Computed values

| Compound | Symmetry | Case | Theory | Strain normal to the (0001) plane [%] |
|---|---|---|---|---|
| BaSrAg$_{2}$P$_{2}$ | P$\bar{3}$m1 | -2.4% (0001) biaxial strain | r2SCAN | 1.740 |
| PdAu$_{2}$Zn$_{2}$ | R$\bar{3}$m | -1% (0001) biaxial strain | r2SCAN | 1.311 |
| Ba$_{2}$NF | R$\bar{3}$m | +2.4% (0001) biaxial strain | r2SCAN | -2.379 |
| AuBiS$_{2}$ | R$\bar{3}$m | -0.75% (0001) biaxial strain | r2SCAN | 0.521 |
| Fe$_{2}$Co | P$\bar{3}$m1 | +1.5% (0001) biaxial strain | r2SCAN | -0.702 |
| skippenite (Bi$_{2}$Se$_{2}$Te) | - | -0.75% (0001) biaxial strain | r²SCAN+D3(BJ) | 0.854 |
| Cd$_{2}$Fe$_{3}$Si | R$\bar{3}$m | +2.4% (0001) biaxial strain | r2SCAN | -1.441 |
| Sn$_{4}$TiS$_{4}$Se$_{6}$ | P3m1 | +2.25% (0001) biaxial strain | r²SCAN+D3(BJ) | -1.788 |
| InAl3As2Sb2 | R3m | +1.5% biaxial strain in the (0001) plane | HSE06 | -0.762 |
| Au$_{2}$CrO$_{2}$ | P$\bar{3}$m1 | +0.5% (0001) biaxial strain | r2SCAN | -0.350 |
| ScAl$_{5}$N$_{6}$ | P3m1 | +3% (0001) biaxial strain | r2SCAN | -2.240 |
| VIrCo | P63/mmc | -1.5% biaxial strain in the (0001) plane | r2SCAN | 0.907 |
| Hf$_{2}$TaSe$_{3}$Te$_{3}$ | P3m1 | -1.5% (0001) biaxial strain | r²SCAN+D3(BJ) | 0.680 |
| InAl$_{2}$P$_{3}$ | P3m1 | +1% (0001) biaxial strain | r2SCAN | -0.515 |
| Ga$_{3}$Al$_{2}$BAs$_{6}$ | P3m1 | +0.8% (0001) biaxial strain | HSE06 | -0.342 |
| TiSiC$_{2}$ | R3m | +2% (0001) biaxial strain | r2SCAN | -0.990 |
| LiNbO3-type ZnTiO$_{3}$ | - | -1.5% (0001) biaxial strain | r2SCAN | 1.403 |
| Mg$_{2}$SeTe | R3m | -3.6% (0001) biaxial strain | r2SCAN | 2.730 |
| In$_{5}$PSb$_{4}$ | R3m | -1.5% (0001) biaxial strain | r2SCAN | 0.892 |
| In$_{2}$AlAsSb$_{2}$ | P3m1 | +2% (0001) biaxial strain | r2SCAN | -1.079 |
| CoPt$_{2}$Al$_{4}$ | R$\bar{3}$m | -1.2% (0001) biaxial strain | r2SCAN | 0.949 |
| AlB$_{7}$N$_{8}$ | P3m1 | -0.5% (0001) biaxial strain | r2SCAN | 0.078 |
| Si5C | P3m1 | +0.8% biaxial strain in the (0001) plane | r2SCAN | -0.306 |
| Zn$_{2}$SeTe | R3m | +3% (0001) biaxial strain | r2SCAN | -1.716 |